Task: estimate the r²SCAN on HSE06 geometries result for a vacancy of Ga next to a vacancy of N in wurtzite GaN [P63mc] (charge +2, spin 1, about Cs symmetry, nucleus: Ga with 4 N at 1.89 to 1.98 Å, 3.29 Å from the atom with the most spin, mean of 2 alike).
Answer: nuclear quadrupole coupling constant (NQCC) of gallium-69 -19.1 MHz and site spin magnetisation (Voronoi-cell integration) -0.002 electrons

Q: What does r²SCAN on HSE06 geometries give for a Cr-on-Ga substitution (CrGa) in β-Ga₂O₃ [C2/m] (charge +1, spin 1, on the Ga site with 6 O at a mean 2.00 Å, about Cs symmetry, nucleus: Ga with 4 O at 1.83 to 1.89 Å, 3.44 Å from the atom with the most spin, mean of 2 alike)?
A: The nuclear quadrupole coupling constant (NQCC) of gallium-69 is 18.5 MHz and the site spin magnetisation (Voronoi-cell integration) is 0.001 electrons.